compound & case & theory & remark & Ge character at the bottom of the conduction band [%] & conduction band edge spin splitting (minority minus majority) [eV] \\
\hline
cubic BN (F-43m) with Ge on 3.12% of the N sites (2.7×10²¹ cm⁻³) & periodic array of neutral dopants, at the undoped r2SCAN lattice, site symmetry 3m, no spin-orbit coupling & HSE06 on r²SCAN geometries & not checked against measurements; another form is close in energy, and other methods may prefer it & 4.1 & 0.031 \\